{"formula": "4H-SnS2", "sg": "P63mc", "case": "Pd substituting for Sn, 1 in 8", "xc": "r2SCAN+rVV10", "a-axis length [angstrom]": 3.642, "cell length c [angstrom]": 11.81, "average nearest-neighbor distance at the 6-coordinate dopant site [angstrom]": 2.419, "relative variation of the volume per atom [%]": -2.173}
{"formula": "rhombohedral Pd2 Pt1 Sc4 Zn1", "sg": "R-3m, #166", "case": "point defect Hf_Sc (14-fold site), 1-in-16 replacement", "xc": "DFT-PBEsol", "mean density of states in a window of roughly ±0.4 eV centred on E_F [states/eV per atom]": 0.760}